Simulation summary

compound; space group; system; method; remark; formation enthalpy [eV]
Au3 Pt1; Pmm2, no. 25; neutral carbon at an interstitial site (C(i)), Pt-rich limit, 32-atom supercell; DFT (LDA); doubtful: it includes the strain energy of another functional's geometry; 2.2
Al1 Rh6 V1; P4/mmm, no. 123; neutral hydrogen at an interstitial site (H(i)), relative to the pure elements, supercell of 32 atoms; DFT (r2SCAN); -; 0.0
Pb2CdSn2S5; C2/m; neutral S interstitial, 30-atom cell, from the pure elements; PET-OMAD-S (machine-learned potential); -; 1.0
O1 P1 Ru1 Y1; P4/nmm, no. 129; neutral ruthenium antisite on the yttrium site (Ru(Y)), relative to the pure elements, supercell of 32 atoms; hybrid DFT (HSE06); doubtful: it includes the strain energy of another functional's geometry; 9.4
IrIn8O8; I4/mmm; neutral Ir-on-In antisite (site 1 of 2), 34-atom cell, from the pure elements; DFT-PBEsol; -; 4.2
Ge2 S1 Sn4 Te5; P3m1, no. 156; neutral tin vacancy (V(Sn)) (site 1 of 4), relative to the pure elements, supercell of 36 atoms; r2SCAN+SOC; doubtful: it includes the strain energy of another functional's geometry; 0.2
Al3 Fe1 Rh2; P4/mmm, no. 123; neutral rhodium vacancy (V(Rh)), relative to the pure elements, supercell of 24 atoms; DFT (r2SCAN); -; 2.5
Si6 Ti3 V2 Zr1; Pm, no. 6; neutral nitrogen at an interstitial site (N(i)), relative to the pure elements, supercell of 24 atoms; AM05; doubtful: it includes the strain energy of another functional's geometry; -1.2